DFT results

[r2SCAN on HSE06 geometries] wurtzite GaN (P63mc), Li on Ga's site next to interstitial Li, charge 0, spin 1/2, about Cs symmetry, nucleus: N with 4 Ga at 1.93 to 1.95 Å, 2.98 Å from the atom with the most spin, mean of 2 alike: quadrupolar coupling constant CQ for nitrogen-14 = 0.37 MHz, site spin magnetisation (Voronoi-cell integration) = 0.059 electrons
[r2SCAN on HSE06 geometries] AlN (aluminum nitride), lithium-sulfur pair (Li_Al–S_N), charge 0, spin 1/2, about Cs symmetry, nucleus: N with 4 Al at 1.89 to 1.90 Å, 2.88 Å from the atom with the most spin: quadrupolar coupling constant CQ for nitrogen-14 = 0.12 MHz, site spin magnetisation (Voronoi-cell integration) = 0.040 electrons
[r2SCAN on HSE06 geometries] h-boron nitride (P63/mmc), beryllium-silicon pair (Be_B–Si_B), at the measured lattice, charge +1, spin 1/2, about C1 symmetry, nucleus: N with 2 B at 1.45 to 1.46 Å and 1 Be at 1.58 Å, with the most spin: quadrupolar coupling constant CQ for nitrogen-14 = 4.19 MHz, site spin magnetisation (Voronoi-cell integration) = 0.426 electrons
[r2SCAN on HSE06 geometries] beta-silicon nitride, silicon-titanium pair (Si_N–Ti_Si), charge +2, spin 3/2, on the N site with 3 Si at a mean 1.74 Å, about Cs symmetry, nucleus: N with 3 Si at 1.74 to 1.76 Å and 1 Ti at 2.75 Å, 2.75 Å from the atom with the most spin, mean of 2 alike (remark: the ground state is unsure): quadrupolar coupling constant CQ for nitrogen-14 = -1.73 MHz, site spin magnetisation (Voronoi-cell integration) = 0.043 electrons
[r2SCAN on HSE06 geometries] θ-aluminum oxide (C2/m), fluorine-nitrogen pair (F_O–N_O), charge +1, spin 1/2, on the O site with 3 Al at a mean 1.83 Å and the O site with 3 Al at a mean 1.79 Å, about C1 symmetry, nucleus: N with 3 Al at 1.83 to 1.88 Å, part of the defect and with the most spin: quadrupolar coupling constant CQ for nitrogen-14 = 5.45 MHz, site spin magnetisation (Voronoi-cell integration) = 0.840 electrons